Computed values

Calculations on SiH3CH3* → SiH2CH3* + H* on the Si-terminated CoSi2(111) surface with 0.7 iPr-DAD/nm² preadsorbed (1.49 nm² cell, iPr-dad: 1,4-diisopropyl-1,4-diazabutadiene) with RPBE//rev-vdW-DF2 (remark: DFT didn't follow the whole path; an earlier saddle may be higher) yield a reverse activation barrier from the separately adsorbed products of 0.94 eV.